First-principles data

NaMg2InSe4 (space group No. 40) by mBEEF → heat of formation -1.1 eV/atom
FeCo5Pd (space group No. 160) by DFT (r2SCAN) (remark: doubtful: it includes the strain energy of another functional's geometry) → heat of formation 0.1 eV/atom
CaCu2GeS4 (space group No. 121) by hybrid DFT (HSE06) → heat of formation -0.9 eV/atom
InAlS3 (space group No. 36) by r2SCAN+D3(BJ) → heat of formation -1.1 eV/atom
TiWSi (space group No. 62) by DFT (r2SCAN) → heat of formation -0.6 eV/atom
Ga3Al2B3P8 (space group No. 16) by MS2 → heat of formation -0.3 eV/atom
Mn3Si4 (space group No. 139) by DFT (r2SCAN) → heat of formation -0.2 eV/atom
ScIrGa (space group No. 189) by DFT (PBEsol) → heat of formation -0.8 eV/atom
BaRuIrGe2 (space group No. 119) by hybrid DFT (HSE06) (remark: doubtful: it includes the strain energy of another functional's geometry) → heat of formation -0.7 eV/atom
SrLa2Cu3Ag3 (space group No. 189) by DFT (PBEsol) → heat of formation -0.2 eV/atom
ZrNiIr (space group No. 74) by r2SCAN+rVV10 (remark: doubtful: it includes the strain energy of another functional's geometry) → heat of formation -0.7 eV/atom
Mg2Zn2Al (space group No. 127) by N12 → heat of formation 0.0 eV/atom
Co2Pt3Ni (space group No. 123) by DFT (LDA) (remark: doubtful: it includes the strain energy of another functional's geometry) → heat of formation -0.1 eV/atom
ZrGe2 (space group P6222) by DFT (PBEsol) → heat of formation -0.6 eV/atom
Ta3TiMo2Pt2 (space group I4mm) by hybrid DFT (HSE06) → heat of formation -0.5 eV/atom
Ag2SeS3Ta2O14 (space group No. 6) by rev-vdW-DF2 → heat of formation -1.6 eV/atom